- orthorhombic SmY3V4O16 [C222, #21]: r²SCAN E_above_hull 1 meV per atom, calculated density 4.50 g/cm3